* InGaZnO4 (amorphous, initially bare) after HF adsorption to a surface coverage of 0.9 per square nanometer, 1.16 nm² supercell: r2SCAN+rVV10 (remark: one patch of a glass that a learned potential made) back-bond scission count per cell 0.0
* aqueous conversion of [Sb(C3H2O4)(OH)2(H2O)]⁻ (seesaw, singlet, ligand bound by 1 carboxyl O) to [Sb(C3H2O4)(OH)2]⁻ (seesaw, singlet, ligand bound by 2 carboxyl O), balanced by liquid water; ligand, in any protonation state: malonate: PBE0-D3(BJ)/SMD//B3LYP-D4 with no outer waters (remark: not checked against measurements) Gibbs energy change under standard-state conditions at 25 °C -11.0 kJ mol⁻¹
* bimolecular gas-phase exchange ZnCl2 + AlI3 → ZnClI + AlClI2: ωB97X-D3(BJ) newly formed Zn–I bond distance in product 1 2.39 angstrom, MBO of the newly formed Zn–I bond in product 1 1.20, Hirshfeld partial charge on the Zn atom of the first product 0.49 e
* N at the Mo(110)/Ti(0001) coincidence interface, preferred site, one solute per 1.05 nm², interface cell of 15:14 surface cells, relative rotation 0.4°, strain applied to Ti 1.4% and -0.6%: r2SCAN (remark: an idealized interface, with no sites tried inside the Ti; the partner has distorted) smallest N-Ti spacing around the N solute 1.99 angstrom, smallest N-Mo spacing around the N solute 2.17 angstrom, Voronoi volume of the N solute 9.0 Å³